Calculated properties

With r2SCAN+rVV10 shifted to the HSE06 gap, we obtain for K₂Ge₃Te₅ in C2/m, #12 a calculated absorption onset relative to the band gap of 0.13 eV and an energy at which direct absorption first reaches 10 per micrometre of 1.27 eV. Calculations on HgBiTeI in P3m1, #156 with r2SCAN+rVV10 yield a zz component of the Hg electric-field-gradient tensor in its principal axis system of -4.45 ×10²¹ V/m² and a Hg quadrupolar asymmetry parameter η_Q of 0.00. With r2SCAN+U, we obtain for spinel Ni₃O₄ a real part ε_1 of the complex permittivity for 633 nm light of -0.63. Calculations on Al₂Ni₃Mn in P3̄m1, #164 with r2SCAN + spin-orbit coupling yield a MAE per unit volume of -0.37 MJ/m³ and a magnetic anisotropy energy (MAE) of -0.054 meV per magnetic atom. Calculations on a Bi₂Te₂S/WSe₂ van der Waals heterostructure with r2SCAN+rVV10 with HSE06 band edges (remark: this method failed a lab check: barrier for holes) yield a valence band offset E_v(bottom layer) − E_v(top layer) of 0.324 eV. Calculations on Ir₄Cu₃CaO₁₂ in Im3̄, #204 with r²SCAN yield a magnitude of the spin contribution to the iridium magnetic moment in the presence of SOC of 0.18 μ_B. Calculations on hole carriers in ordered Bi₂Te₂.₅S₀.₅ in Cm, #8 with r2SCAN + spin-orbit coupling (remark: The undoped crystal's own electrons and holes change the coefficient by 10 μV/K or more up to 10¹⁹ per cm³ at 300 K, up to 10²⁰ at 600 K and up to 10²⁰ at 900 K, and the second set's often at heavier doping and lower temperature too. Those values hang on the gap, and on giving electrons and holes the same relaxation time. r2SCAN usually makes a gap too narrow. HSE06 gives these bands a gap of 0.04 eV) yield a Seebeck coefficient at 900 K and a carrier concentration of 1e+18 cm⁻³ of 2 μV/K and a Seebeck coefficient at 900 K and a carrier concentration of 1e+19 cm⁻³ of 17 μV/K. With HSE06 + spin-orbit coupling, we obtain for electron carriers in beryllium monosulfide in P6₃mc, #186 a maximum S²σ/τ at 300 K of 8.7 ×10¹⁰ W/(m K² s), a maximum S²σ/τ at 600 K of 19 ×10¹⁰ W/(m K² s) and a maximum S²σ/τ at 900 K of 29 ×10¹⁰ W/(m K² s). With r²SCAN, we obtain for Ir-193 Moessbauer spectrometry of Sn₄Pt₃Ir in P2/m, #10 a Mössbauer quadrupole splitting of iridium of -3.14 mm/s, a zz component of the Ir electric-field-gradient tensor in its principal axis system of -20.2 ×10²¹ V/m² and an Ir quadrupolar asymmetry parameter η_Q of 0.21. Calculations on HgNaCsTe₂ in I4̄m2, #119 with r2SCAN+rVV10 yield a zz component of the Hg electric-field-gradient tensor in its principal axis system of 1.84 ×10²¹ V/m², a Hg quadrupolar asymmetry parameter η_Q of 0.00, a Hg quadrupolar coupling constant C_Q (absolute value) of 17.3 MHz and a highest-frequency Hg NQR line of 8.63 MHz. Calculations on Co₅Nb₄Sb₅ in I4̄, #82 with GW (G₀W₀@r2SCAN) yield a calculated E_g (direct) of 1.43 eV, a spectral weight of the quasiparticle peak at the VBM of 0.70, a Z factor at the conduction band edge of 0.70, a calculated E_g (with SOC) of 1.24 eV and a calculated minimum vertical band gap in the presence of SOC of 1.41 eV. Calculations on ThCr2Si2-type Co₂SrSi₂ with r²SCAN yield an average Gruneisen parameter at 300 K of 0.90 and a ZPE-induced relative change in equilibrium volume of 0.46 % of volume.